{"formula": "wurtzite-phase Al0.67Sc0.33N(0001) layer between two platinum (111) contacts held at the same potential", "case": "8 cation planes thick, ordered alloy with zigzag chains of the rarer cation, fcc Pt strained to fit the film, abrupt single-domain model, polarized from bottom to top, with one added H atom in the bottom electrode, one per 55 Å², neutral cell", "xc": "PBEsol with a finer k-mesh on r2SCAN+rVV10 geometries", "remark": "not checked against measurements", "uncorrected E_form of the added H (reference H2, 0 K) [eV]": 0.18}
{"formula": "rock-salt MgO", "case": "V(Mg)–Sc(Mg) complex, charge +1, spin 1, about C2v symmetry, nucleus: O with 6 Mg at 2.08 to 2.14 Å, 2.94 Å from the atom with the most spin, mean of 4 alike", "xc": "HSE06 hybrid DFT", "remark": "HSE06, which gave the structure, may spread the hole too far", "isotropic part of the ¹⁷O hyperfine tensor [MHz]": -1.04, "anisotropic ¹⁷O hyperfine coupling constant b (A∥ = a + 2b) [MHz]": -2.54, "CQ(¹⁷O) [MHz]": -0.70, "nuclear quadrupole coupling asymmetry η": 0.54, "spin density integrated over the atom's Voronoi cell [electrons]": 0.028, "s-projected spin magnetization within the atom's PAW sphere [electrons]": 0.001}